Simulation summary

We ran r2SCAN on tetragonal Ag2CdSiS4 in I-42m and found that its G is 17 GPa and its elastic modulus (E) is 47 GPa. We ran PBEsol on trigonal Y2ScS3 in P-3m1 and found that its G is 51 GPa and its elastic modulus (E) is 132 GPa.